Relaxed structures from a DFT study of interstitial Re inside the layer in free-standing monolayer 2H-WSe2

They can include metastable forms and reference structures, such as a clean host or a free molecule. Learned potentials proposed many of the starting structures, and made any amorphous part.

A slab (ReSe72W36, charge -2, net moment 1 μB), relaxed in r2SCAN+rVV10:
109
Lattice="19.7951 0 0 -9.8975 17.143 0 0 0 19" pbc="T T F"
Se 7.946 16.012 7.363
Se 13.189 1.908 7.721
Se 11.527 4.753 7.736
Se 14.853 4.75 7.72
Se -3.287 7.622 7.702
Se 9.883 7.6 7.737
Se 13.187 7.61 7.709
Se 4.936 10.442 7.719
Se -4.937 10.479 7.702
Se -1.636 10.48 7.709
Se 1.65 10.463 7.719
Se 8.251 10.462 7.722
Se 11.544 10.482 7.72
Se -0.008 13.334 7.719
Se 3.264 13.308 7.688
Se 6.542 13.254 7.669
Se 1.617 16.19 7.718
Se 4.856 16.175 7.669
Se 9.862 1.908 7.769
Se 16.566 1.939 7.763
Se 8.211 4.736 7.799
Se -1.609 4.756 7.819
Se 1.669 4.781 7.829
Se 0.016 7.617 7.756
Se 3.306 7.598 7.787
Se 6.587 7.581 7.77
Se -3.29 13.342 7.756
Se -6.579 13.366 7.819
Se 9.966 13.37 7.764
Se -4.919 16.192 7.829
Se -1.661 16.201 7.787
Se 6.531 1.901 7.875
Se 4.915 4.699 7.875
Se 0.062 1.967 7.95
Se -8.159 16.207 7.95
Se 3.203 1.845 8.111
Re 9.538 16.932 9.049
W 4.912 14.26 9.332
W 8.158 14.295 9.288
W 6.565 17.054 9.287
W 14.845 2.845 9.384
W 11.546 2.852 9.403
W -3.32 5.749 9.388
W 9.894 5.708 9.417
W 13.196 5.707 9.38
W -4.946 8.569 9.361
W -1.652 8.592 9.384
W 1.65 8.599 9.419
W 4.956 8.584 9.423
W 8.246 8.567 9.404
W 11.544 8.568 9.38
W -6.575 11.387 9.388
W -3.279 11.41 9.384
W 0.009 11.43 9.382
W 3.294 11.425 9.377
W 6.58 11.401 9.375
W 9.89 11.428 9.385
W -1.622 14.266 9.418
W 1.648 14.277 9.377
W 0.018 17.137 9.422
W 3.27 17.135 9.374
W 8.244 2.844 9.477
W -1.618 2.903 9.536
W 6.588 5.712 9.477
W 0.038 5.783 9.488
W 3.292 5.754 9.512
W -8.189 14.284 9.536
W -4.866 14.278 9.488
W -3.265 17.111 9.512
W 4.938 2.847 9.597
W 1.595 3.129 9.719
W -6.387 16.954 9.719
W 1.001 0.574 10.702
Se 16.474 1.822 11.032
Se 13.206 1.891 11.05
Se 14.841 4.752 11.044
Se -3.315 7.648 11.043
Se 13.201 7.617 11.032
Se -4.928 10.442 11.043
Se 11.54 10.47 11.045
Se 3.303 13.331 11.032
Se 6.573 13.333 11
Se 9.819 13.35 11.032
Se 4.939 16.163 10.999
Se 8.235 16.179 10.964
Se 9.932 1.894 11.097
Se 8.268 4.769 11.116
Se 11.561 4.761 11.061
Se -1.714 4.892 11.1
Se 6.61 7.647 11.098
Se 9.907 7.625 11.062
Se -0.021 7.71 11.096
Se 3.312 7.703 11.112
Se -1.636 10.48 11.05
Se 1.655 10.507 11.062
Se 4.944 10.5 11.062
Se 8.244 10.485 11.051
Se -6.514 13.207 11.1
Se -3.227 13.264 11.096
Se 0.033 13.316 11.062
Se -1.566 16.153 11.111
Se 1.672 16.169 11.062
Se 6.644 1.887 11.194
Se 4.959 4.804 11.194
Se 3.287 1.894 11.302
Se 1.666 5.025 11.296
Se -4.708 16.068 11.296
Se -0.101 2.5 11.637
Se -7.779 15.8 11.637

A slab (ReSe72W36, charge -2, net moment 1 μB), relaxed in HSE06:
109
Lattice="19.7233 0 0 -9.8616 17.0809 0 0 0 19" pbc="T T F"
Se 16.311 2.505 7.43
Se 8.682 15.72 7.43
Se 0.017 1.908 7.725
Se -1.633 5.006 7.746
Se -7.986 16.01 7.746
Se 3.334 1.884 7.842
Se 1.655 4.791 7.842
Se 6.603 1.891 7.933
Se 4.946 4.753 7.917
Se 14.72 4.891 7.92
Se 3.295 7.619 7.933
Se -3.309 7.688 7.931
Se 0.01 7.678 7.916
Se 9.952 13.149 7.921
Se -6.502 13.218 7.931
Se -4.85 16.097 7.916
Se 13.113 1.844 7.98
Se 9.861 1.891 7.973
Se 8.225 4.747 7.966
Se 11.491 4.747 7.978
Se 6.58 7.596 7.966
Se 9.862 7.592 7.993
Se 13.13 7.628 7.981
Se -4.919 10.445 7.976
Se 4.924 10.441 7.973
Se 8.213 10.424 7.978
Se 11.527 10.403 7.982
Se -1.64 10.472 7.964
Se 1.638 10.462 7.963
Se -3.256 13.271 7.964
Se 0.001 13.286 7.988
Se 3.259 13.277 8.008
Se 6.509 13.281 7.98
Se -1.626 16.115 7.962
Se 1.623 16.111 8.008
Se 4.874 16.099 8.038
Re 17.478 0.601 8.253
W -1.696 3.103 9.307
W -9.665 16.907 9.307
W 1.637 2.843 9.439
W 14.794 2.925 9.494
W -0.006 5.74 9.515
W -3.265 5.771 9.54
W -8.14 14.214 9.54
W 8.286 14.196 9.494
W -6.536 17.052 9.515
W 4.926 2.836 9.554
W 8.211 2.846 9.621
W 11.496 2.845 9.632
W 3.276 5.695 9.554
W 6.567 5.689 9.61
W 9.854 5.691 9.642
W 13.121 5.738 9.633
W 4.927 8.535 9.621
W 8.212 8.535 9.643
W -4.935 8.565 9.639
W -1.644 8.573 9.606
W 1.649 8.556 9.603
W 9.886 11.341 9.633
W -6.556 11.371 9.639
W -3.278 11.392 9.64
W -0.005 11.388 9.643
W 3.269 11.364 9.643
W 6.568 11.38 9.633
W -4.903 14.217 9.606
W -1.645 14.229 9.643
W -3.271 17.077 9.603
W -0.029 17.077 9.643
W 11.505 8.54 9.661
W 1.611 14.215 9.675
W 4.861 14.22 9.698
W 3.24 17.027 9.698
W 6.299 16.921 9.891
Se -0.1 1.84 10.915
Se 16.481 2.009 11.101
Se 8.337 16.115 11.101
Se 3.222 1.894 11.155
Se 13.203 1.941 11.249
Se 1.607 4.69 11.155
Se 4.892 4.722 11.229
Se -1.63 4.768 11.181
Se 14.82 4.76 11.208
Se 0.005 7.577 11.236
Se 6.639 13.31 11.249
Se 9.889 13.301 11.209
Se -8.191 16.132 11.181
Se -4.941 16.143 11.236
Se 6.539 1.901 11.255
Se 9.85 1.904 11.294
Se 8.195 4.738 11.286
Se 11.504 4.74 11.298
Se -3.273 7.597 11.266
Se 3.273 7.559 11.255
Se 6.557 7.574 11.286
Se 9.849 7.584 11.311
Se 13.157 7.601 11.317
Se -4.918 10.445 11.31
Se -1.642 10.432 11.3
Se 1.632 10.413 11.298
Se 4.931 10.425 11.294
Se 8.213 10.44 11.298
Se 11.518 10.44 11.317
Se 3.243 13.222 11.332
Se -6.562 13.294 11.266
Se -3.291 13.289 11.3
Se -0.027 13.269 11.323
Se -1.671 16.135 11.298
Se 1.567 16.125 11.332
Se 4.67 15.981 11.57

A slab (ReSe72W36, charge -2, net moment 1 μB), relaxed in HSE06:
109
Lattice="19.7233 0 0 -9.8616 17.0809 0 0 0 19" pbc="T T F"
Se 4.716 16.026 7.744
Se 6.599 1.891 7.839
Se 9.867 1.897 7.833
Se 13.141 1.886 7.841
Se 0.025 2.183 7.783
Se 8.225 4.746 7.843
Se 11.509 4.743 7.844
Se 14.796 4.741 7.841
Se 4.941 4.755 7.84
Se -1.662 4.916 7.772
Se 1.679 4.916 7.782
Se -3.305 7.638 7.834
Se 3.309 7.644 7.831
Se 6.586 7.597 7.838
Se 9.865 7.595 7.839
Se 13.144 7.592 7.838
Se 0.003 7.658 7.835
Se -4.924 10.436 7.83
Se -1.639 10.441 7.826
Se 1.63 10.441 7.826
Se 4.919 10.433 7.829
Se 8.215 10.442 7.842
Se 11.507 10.443 7.843
Se -3.241 13.243 7.832
Se 3.224 13.23 7.826
Se 6.497 13.242 7.835
Se -6.511 13.253 7.833
Se -0.005 13.261 7.824
Se -8.026 16.045 7.816
Se -4.74 16.049 7.753
Se 8.005 16.022 7.782
Se -1.599 16.108 7.831
Se 1.59 16.105 7.832
Se 16.453 1.826 7.931
Se 3.309 1.862 7.919
Se 9.86 13.299 7.858
Re 1.101 0.571 9.5
W 18.547 0.578 9.5
W 8.237 2.841 9.499
W 11.503 2.838 9.5
W 14.772 2.842 9.5
W 4.973 2.856 9.499
W 1.679 3.136 9.499
W -1.647 3.152 9.5
W 6.582 5.704 9.499
W 9.867 5.698 9.5
W 13.155 5.696 9.5
W -3.298 5.758 9.5
W 0.005 5.786 9.499
W 3.305 5.773 9.499
W 8.223 8.543 9.5
W 11.506 8.54 9.5
W -4.942 8.558 9.5
W -1.649 8.574 9.5
W 1.654 8.576 9.499
W 4.945 8.56 9.5
W -6.545 11.376 9.5
W -3.27 11.362 9.5
W -0.004 11.381 9.5
W 3.262 11.358 9.5
W 6.539 11.368 9.5
W 9.859 11.392 9.5
W -8.148 14.161 9.5
W -4.84 14.212 9.5
W -1.615 14.208 9.5
W 1.609 14.201 9.5
W 4.816 14.193 9.5
W 8.135 14.155 9.5
W 6.233 16.816 9.5
W -6.258 16.878 9.499
W -3.218 17.04 9.499
W 3.212 17.039 9.5
W -0.002 17.076 9.5
Se 16.453 1.826 11.069
Se 3.309 1.862 11.08
Se 9.86 13.299 11.142
Se 6.599 1.891 11.159
Se 9.867 1.897 11.166
Se 13.141 1.886 11.159
Se 0.025 2.184 11.217
Se 8.225 4.746 11.156
Se 11.509 4.743 11.156
Se 14.796 4.741 11.159
Se 4.941 4.755 11.159
Se -1.661 4.917 11.227
Se 1.679 4.916 11.216
Se -3.305 7.638 11.165
Se 3.309 7.644 11.168
Se 6.586 7.597 11.162
Se 9.865 7.595 11.161
Se 13.145 7.592 11.161
Se 0.003 7.657 11.164
Se -4.924 10.436 11.17
Se -1.639 10.441 11.173
Se 1.63 10.44 11.173
Se 4.919 10.433 11.171
Se 8.215 10.442 11.158
Se 11.507 10.443 11.156
Se -3.241 13.243 11.167
Se 3.224 13.23 11.173
Se 6.497 13.242 11.165
Se -6.51 13.253 11.166
Se -0.006 13.261 11.175
Se -8.025 16.045 11.184
Se -4.74 16.05 11.246
Se 8.005 16.022 11.218
Se -1.599 16.108 11.169
Se 1.59 16.105 11.168
Se 4.716 16.026 11.256

A slab (ReSe72W36, net moment 1 μB), relaxed in r2SCAN+rVV10:
109
Lattice="19.7951 0 0 -9.8975 17.143 0 0 0 19" pbc="T T F"
Se 8.271 16.177 6.823
Se 9.905 1.904 8.75
Se 16.522 1.921 8.733
Se 0.042 1.983 8.739
Se 11.551 4.755 8.75
Se 14.852 4.767 8.739
Se -3.299 7.627 8.74
Se 13.195 7.614 8.745
Se -4.956 10.478 8.731
Se -1.654 10.478 8.742
Se 11.537 10.458 8.74
Se -6.617 13.344 8.742
Se -3.305 13.338 8.731
Se -0.008 13.329 8.74
Se 6.551 13.258 8.739
Se 9.867 13.285 8.736
Se -8.222 16.24 8.736
Se -4.938 16.208 8.74
Se -1.646 16.194 8.745
Se 1.648 16.182 8.74
Se 4.947 16.159 8.734
Se 3.315 1.933 8.785
Se 6.606 1.914 8.76
Se 13.212 1.895 8.755
Se -1.638 4.783 8.762
Se 1.669 4.791 8.767
Se 4.958 4.768 8.773
Se 8.252 4.759 8.765
Se 0.003 7.627 8.754
Se 3.3 7.618 8.769
Se 6.598 7.607 8.773
Se 9.893 7.606 8.76
Se 4.933 10.444 8.767
Se 8.231 10.448 8.785
Se 1.643 10.469 8.754
Se 3.286 13.312 8.762
Re 8.409 16.097 9.078
W 3.331 0.001 10.43
W 6.608 0.002 10.416
W 16.413 0.047 10.379
W -1.621 2.874 10.423
W 4.969 2.868 10.44
W 8.261 2.852 10.425
W 11.557 2.851 10.414
W 14.868 2.873 10.412
W -3.306 5.73 10.411
W 0.013 5.737 10.429
W 3.31 5.726 10.441
W 6.606 5.709 10.439
W 9.908 5.705 10.425
W 13.204 5.71 10.411
W 8.249 8.548 10.439
W -4.95 8.578 10.404
W -1.655 8.578 10.411
W 1.642 8.575 10.428
W 4.944 8.555 10.441
W 11.55 8.561 10.416
W -3.31 11.434 10.399
W -0.009 11.429 10.411
W 3.285 11.406 10.429
W 9.912 11.4 10.43
W 13.186 11.419 10.397
W -4.946 14.299 10.397
W -1.656 14.283 10.404
W 1.632 14.283 10.411
W 4.948 14.251 10.424
W 11.507 14.308 10.387
W 0.007 17.138 10.411
W 3.296 17.115 10.412
W 0.183 0.191 10.464
W 1.661 2.913 10.453
W 6.555 11.39 10.453
W 8.174 14.032 10.464
Se 8.278 16.173 11.897
Se -6.616 13.343 12.034
Se 3.319 1.916 12.097
Se 6.618 1.899 12.094
Se 9.914 1.896 12.082
Se 13.215 1.894 12.065
Se 16.508 1.917 12.09
Se -1.655 4.788 12.077
Se 1.661 4.807 12.115
Se 4.961 4.766 12.109
Se 8.264 4.752 12.094
Se 11.563 4.751 12.082
Se 14.851 4.769 12.08
Se -3.306 7.632 12.076
Se -0.013 7.637 12.092
Se 3.289 7.624 12.104
Se 6.601 7.606 12.109
Se 9.912 7.604 12.094
Se 13.205 7.615 12.074
Se 4.915 10.443 12.115
Se -4.956 10.485 12.066
Se -1.665 10.485 12.071
Se 1.627 10.478 12.092
Se 8.248 10.453 12.097
Se 11.565 10.457 12.085
Se -3.311 13.335 12.066
Se -0.015 13.332 12.076
Se 3.273 13.324 12.078
Se 9.928 13.3 12.116
Se -8.205 16.18 12.116
Se -4.924 16.184 12.085
Se -1.642 16.184 12.074
Se 1.645 16.182 12.081
Se 4.943 16.173 12.09
Se 0.016 2.008 12.176
Se 6.516 13.268 12.177

A slab (ReSe72W36, net moment 1 μB), relaxed in HSE06:
109
Lattice="19.7233 0 0 -9.8616 17.0809 0 0 0 19" pbc="T T F"
Se 8.236 16.122 6.818
Se 16.463 1.915 8.744
Se -4.939 10.442 8.746
Se 9.827 13.23 8.744
Se -3.294 13.291 8.746
Se 4.93 16.1 8.744
Se -8.188 16.189 8.744
Se 3.303 1.93 8.802
Se 6.583 1.909 8.776
Se 9.869 1.898 8.764
Se 13.164 1.889 8.768
Se 0.046 1.985 8.754
Se 8.222 4.743 8.782
Se 11.509 4.739 8.764
Se -1.631 4.766 8.779
Se 1.663 4.779 8.784
Se 4.94 4.753 8.79
Se 14.799 4.751 8.753
Se -3.287 7.601 8.756
Se 0.002 7.601 8.771
Se 3.287 7.592 8.788
Se 6.572 7.58 8.79
Se 9.856 7.579 8.776
Se 13.147 7.586 8.76
Se -1.648 10.441 8.758
Se 1.636 10.432 8.771
Se 4.912 10.405 8.784
Se 8.198 10.408 8.802
Se 11.495 10.418 8.753
Se 6.522 13.202 8.753
Se -6.599 13.299 8.757
Se -0.008 13.281 8.756
Se 3.275 13.264 8.779
Se -1.64 16.136 8.76
Se 1.641 16.123 8.753
Se -4.918 16.151 8.753
Re 8.403 16.026 9.06
W 3.32 0.002 10.44
W 6.584 0.004 10.427
W 16.36 0.044 10.383
W 8.232 2.842 10.437
W 11.515 2.841 10.424
W -1.616 2.86 10.434
W 14.816 2.862 10.42
W -3.295 5.711 10.423
W 0.013 5.718 10.443
W 9.873 5.685 10.437
W 13.156 5.689 10.422
W -4.933 8.548 10.416
W -1.65 8.548 10.425
W 1.635 8.546 10.443
W 11.507 8.53 10.427
W -3.3 11.395 10.41
W -0.01 11.389 10.425
W 3.273 11.364 10.443
W 9.877 11.358 10.44
W 13.136 11.379 10.407
W -4.93 14.25 10.407
W -1.651 14.232 10.416
W 1.625 14.232 10.423
W 4.933 14.204 10.434
W 11.453 14.264 10.392
W 0.008 17.077 10.422
W 3.286 17.053 10.42
W 0.185 0.194 10.472
W 1.656 2.909 10.466
W 4.953 2.859 10.452
W 3.298 5.707 10.456
W 6.582 5.689 10.453
W 4.925 8.525 10.456
W 8.218 8.516 10.452
W 6.527 11.346 10.466
W 8.143 13.978 10.471
Se 8.252 16.113 11.888
Se -6.601 13.301 12.036
Se 3.307 1.91 12.104
Se 6.596 1.892 12.103
Se 9.88 1.889 12.09
Se 13.169 1.887 12.069
Se 16.446 1.904 12.092
Se 4.943 4.749 12.119
Se 8.236 4.735 12.103
Se 11.522 4.734 12.09
Se -1.65 4.768 12.085
Se 1.654 4.793 12.126
Se 14.797 4.75 12.087
Se -3.296 7.605 12.085
Se -0.015 7.611 12.103
Se 3.276 7.598 12.116
Se 6.577 7.579 12.119
Se 9.877 7.576 12.103
Se 13.157 7.587 12.082
Se -4.941 10.449 12.073
Se -1.662 10.449 12.08
Se 1.62 10.442 12.103
Se 4.894 10.405 12.126
Se 8.218 10.416 12.104
Se 11.523 10.42 12.092
Se -3.302 13.288 12.073
Se -0.016 13.286 12.085
Se 3.263 13.28 12.085
Se 9.887 13.251 12.121
Se -8.175 16.127 12.121
Se -4.906 16.126 12.092
Se -1.635 16.127 12.082
Se 1.641 16.125 12.087
Se 4.931 16.12 12.092
Se 0.017 2.004 12.182
Se 6.491 13.217 12.182

A slab (ReSe72W36, charge +1), relaxed in HSE06:
109
Lattice="19.7233 0 0 -9.8616 17.0809 0 0 0 19" pbc="T T F"
Se -1.649 4.99 7.745
Se 1.661 5.024 7.739
Se -4.758 16.02 7.736
Se 4.753 16.02 7.737
Se 6.558 1.887 7.843
Se 9.863 1.896 7.834
Se 13.169 1.884 7.843
Se 0.026 2.189 7.808
Se 4.924 4.738 7.844
Se 8.218 4.733 7.842
Se 11.513 4.73 7.841
Se 14.808 4.73 7.843
Se 6.583 7.58 7.834
Se 9.864 7.569 7.833
Se 13.144 7.576 7.834
Se -3.319 7.66 7.834
Se -0.004 7.727 7.824
Se 3.322 7.674 7.834
Se -4.939 10.44 7.826
Se 4.934 10.444 7.824
Se 8.212 10.405 7.839
Se 11.51 10.406 7.84
Se -1.645 10.467 7.825
Se 1.638 10.468 7.825
Se -3.249 13.238 7.826
Se 3.241 13.239 7.825
Se 6.538 13.248 7.841
Se 9.854 13.213 7.817
Se -6.548 13.256 7.837
Se -0.004 13.281 7.824
Se 8.126 16.038 7.841
Se -1.612 16.116 7.836
Se 1.606 16.115 7.834
Se 3.178 1.84 7.915
Se 16.547 1.821 7.922
Se -8.164 16.062 7.897
Re 1.353 0.834 9.498
W 18.438 0.758 9.499
W 4.919 2.836 9.5
W 8.213 2.831 9.5
W 11.513 2.829 9.5
W 14.815 2.828 9.499
W -1.613 3.282 9.499
W 1.625 3.338 9.499
W 6.568 5.686 9.5
W 9.866 5.679 9.5
W 13.162 5.68 9.5
W -3.294 5.77 9.499
W 3.303 5.783 9.5
W 0.005 5.861 9.5
W 8.223 8.51 9.5
W 11.504 8.51 9.5
W -1.659 8.603 9.5
W 1.653 8.605 9.5
W 4.959 8.571 9.5
W 14.767 8.564 9.5
W 9.859 11.347 9.5
W -6.561 11.367 9.5
W -3.285 11.368 9.5
W -0.004 11.401 9.5
W 3.278 11.37 9.5
W 6.557 11.362 9.5
W 8.227 14.118 9.499
W 11.48 14.107 9.5
W -4.853 14.196 9.5
W -1.631 14.211 9.5
W 1.622 14.212 9.5
W 4.844 14.193 9.499
W -6.263 16.791 9.5
W 6.27 16.785 9.499
W -3.257 17.049 9.5
W 3.247 17.045 9.499
W -0.002 17.078 9.5
Se 3.178 1.84 11.084
Se 16.547 1.821 11.076
Se -8.165 16.063 11.101
Se 6.558 1.887 11.158
Se 9.863 1.895 11.165
Se 13.169 1.884 11.156
Se 0.026 2.188 11.19
Se 4.924 4.738 11.156
Se 8.218 4.733 11.158
Se 11.513 4.73 11.158
Se 14.808 4.729 11.156
Se 6.583 7.58 11.166
Se 9.864 7.569 11.167
Se 13.144 7.575 11.165
Se -3.319 7.66 11.166
Se -0.004 7.726 11.176
Se 3.322 7.674 11.166
Se -4.939 10.44 11.174
Se 4.934 10.444 11.176
Se 8.212 10.405 11.16
Se 11.51 10.406 11.16
Se -1.645 10.467 11.175
Se 1.638 10.468 11.175
Se -3.249 13.238 11.174
Se 3.241 13.239 11.174
Se 6.539 13.249 11.158
Se 9.853 13.213 11.182
Se -6.549 13.256 11.163
Se -0.004 13.281 11.175
Se 8.126 16.038 11.157
Se -1.612 16.116 11.164
Se 1.606 16.115 11.165
Se -1.649 4.989 11.254
Se 1.661 5.023 11.261
Se -4.759 16.02 11.264
Se 4.753 16.02 11.261

A slab (ReSe72W36, net moment 1 μB), relaxed in HSE06:
109
Lattice="19.7233 0 0 -9.8616 17.0809 0 0 0 19" pbc="T T F"
Se 16.23 2.524 7.462
Se 8.657 15.64 7.461
Se -0.12 1.829 7.694
Se 3.285 1.87 7.801
Se 1.618 4.756 7.801
Se -1.666 4.963 7.762
Se -8.04 16.002 7.761
Se 6.585 1.893 7.883
Se 9.858 1.915 7.926
Se 13.109 1.915 7.947
Se 4.931 4.745 7.868
Se 8.217 4.753 7.932
Se 14.687 4.902 7.934
Se 3.289 7.603 7.883
Se 6.581 7.586 7.932
Se -3.318 7.678 7.916
Se 0 7.662 7.875
Se 4.944 10.426 7.926
Se -1.632 10.474 7.92
Se 1.659 10.469 7.903
Se 9.946 13.115 7.935
Se -6.515 13.214 7.916
Se 6.57 13.242 7.947
Se -3.251 13.277 7.92
Se 0.04 13.308 7.92
Se -4.869 16.096 7.875
Se -1.609 16.13 7.903
Se 11.479 4.769 7.969
Se 9.86 7.591 7.982
Se 13.122 7.632 7.98
Se -4.922 10.443 7.957
Se 8.226 10.403 7.969
Se 11.527 10.395 7.98
Se 3.347 13.32 7.958
Se 1.704 16.166 7.958
Se 5.116 16.238 7.993
Re 17.334 0.518 8.097
W 17.937 3.037 9.315
W 9.956 16.862 9.314
W 1.575 2.807 9.402
W 4.896 2.828 9.504
W 14.741 2.946 9.536
W -0.013 5.721 9.485
W 3.254 5.672 9.505
W -3.289 5.768 9.543
W 1.649 8.555 9.548
W 8.278 14.14 9.536
W -8.154 14.194 9.542
W -6.556 17.056 9.484
W -3.272 17.078 9.548
W 9.859 0.017 9.58
W 13.202 0.033 9.647
W 8.196 2.847 9.577
W 11.477 2.861 9.614
W 6.548 5.678 9.573
W 9.835 5.692 9.629
W 13.103 5.749 9.643
W 4.92 8.521 9.578
W 8.203 8.518 9.629
W -4.933 8.567 9.629
W -1.639 8.573 9.57
W 9.888 11.32 9.643
W -6.552 11.371 9.629
W -3.265 11.4 9.601
W 0.022 11.406 9.579
W 3.301 11.376 9.58
W 6.572 11.356 9.614
W -4.9 14.221 9.57
W -1.616 14.243 9.579
W 1.671 14.25 9.596
W 4.986 14.263 9.647
W 11.499 8.537 9.661
W 6.42 16.991 10.006
Se -0.151 1.81 10.909
Se 3.189 1.893 11.111
Se 1.591 4.661 11.112
Se -8.205 16.135 11.15
Se 6.519 1.896 11.203
Se 16.433 2.059 11.212
Se 4.868 4.708 11.184
Se -1.635 4.754 11.15
Se 14.798 4.801 11.236
Se 3.258 7.544 11.204
Se 0.013 7.578 11.194
Se 1.653 10.43 11.233
Se -1.612 10.452 11.249
Se -3.26 13.305 11.249
Se 0.024 13.299 11.248
Se 3.303 13.26 11.247
Se 9.913 13.262 11.236
Se 8.358 16.049 11.212
Se -4.936 16.149 11.194
Se -1.646 16.143 11.233
Se 1.63 16.159 11.247
Se 9.826 1.898 11.256
Se 13.155 1.953 11.259
Se 8.166 4.726 11.258
Se 11.473 4.745 11.296
Se -3.26 7.614 11.253
Se 6.533 7.556 11.258
Se 9.834 7.575 11.307
Se 13.155 7.618 11.321
Se 4.914 10.407 11.256
Se 8.203 10.41 11.296
Se 11.531 10.431 11.321
Se -4.895 10.458 11.29
Se -6.541 13.297 11.252
Se 6.626 13.263 11.259
Se 4.717 16.008 11.539

A slab (ReSe72W36, net moment 1 μB), relaxed in HSE06:
109
Lattice="19.7233 0 0 -9.8616 17.0809 0 0 0 19" pbc="T T F"
Se -1.652 5 7.745
Se 1.657 5.035 7.739
Se -4.746 16.008 7.735
Se 4.758 16.026 7.739
Se 6.551 1.877 7.846
Se 9.86 1.898 7.837
Se 13.171 1.889 7.845
Se 0.027 2.206 7.824
Se 8.203 4.729 7.844
Se 11.507 4.732 7.844
Se 14.808 4.735 7.846
Se 6.576 7.58 7.837
Se 9.858 7.568 7.836
Se 13.143 7.577 7.835
Se -3.316 7.667 7.833
Se 0.001 7.732 7.83
Se 3.318 7.692 7.83
Se -4.934 10.44 7.827
Se 8.21 10.407 7.84
Se 11.51 10.406 7.843
Se -1.64 10.471 7.823
Se 1.641 10.48 7.823
Se 4.935 10.451 7.826
Se -6.538 13.249 7.834
Se -3.24 13.238 7.829
Se 3.247 13.246 7.825
Se 9.859 13.215 7.822
Se 0.004 13.284 7.824
Se 6.541 13.253 7.842
Se 8.133 16.04 7.849
Se -1.601 16.113 7.833
Se 1.613 16.119 7.835
Se 3.179 1.815 7.922
Se 16.548 1.825 7.924
Se 4.9 4.74 7.852
Se -8.154 16.051 7.912
W 9.866 -0.001 9.5
Re 1.34 0.823 9.503
W 18.441 0.769 9.502
W 4.901 2.821 9.5
W 8.208 2.828 9.5
W 11.513 2.831 9.5
W 14.817 2.832 9.501
W -1.62 3.293 9.501
W 1.653 3.339 9.501
W 6.557 5.687 9.501
W 9.855 5.677 9.5
W 13.159 5.683 9.5
W -3.295 5.782 9.5
W 3.271 5.819 9.501
W 0.001 5.863 9.5
W 8.218 8.513 9.501
W 11.502 8.51 9.5
W -1.658 8.611 9.5
W 1.661 8.624 9.5
W 4.956 8.579 9.501
W 14.769 8.565 9.5
W 9.858 11.347 9.5
W -6.556 11.365 9.5
W -3.278 11.367 9.5
W 0.001 11.407 9.5
W 3.28 11.379 9.501
W 6.558 11.368 9.501
W 8.225 14.119 9.501
W 11.501 14.094 9.501
W -4.849 14.19 9.5
W -1.617 14.214 9.5
W 1.629 14.215 9.5
W 4.848 14.199 9.501
W -6.244 16.8 9.5
W 6.275 16.791 9.501
W -3.246 17.021 9.5
W 3.252 17.05 9.501
Se 3.179 1.816 11.081
Se 16.547 1.826 11.078
Se 4.9 4.74 11.148
Se -8.152 16.049 11.092
Se 6.551 1.877 11.154
Se 9.86 1.897 11.164
Se 13.171 1.889 11.156
Se 0.024 2.208 11.18
Se 8.203 4.729 11.157
Se 11.507 4.732 11.157
Se 14.808 4.736 11.155
Se 6.577 7.58 11.165
Se 9.859 7.568 11.165
Se 13.143 7.577 11.165
Se -3.316 7.667 11.167
Se 0.001 7.733 11.17
Se 3.318 7.692 11.171
Se -4.934 10.44 11.173
Se 8.21 10.407 11.161
Se 11.511 10.406 11.158
Se -1.64 10.471 11.176
Se 1.64 10.48 11.178
Se 4.935 10.451 11.175
Se -6.538 13.248 11.167
Se -3.24 13.238 11.17
Se 3.246 13.246 11.176
Se 9.859 13.215 11.179
Se 0.004 13.284 11.176
Se 6.541 13.253 11.16
Se 8.132 16.04 11.154
Se -1.601 16.113 11.167
Se 1.612 16.119 11.166
Se -1.653 5.001 11.256
Se 1.657 5.036 11.262
Se -4.746 16.008 11.265
Se 4.757 16.026 11.263
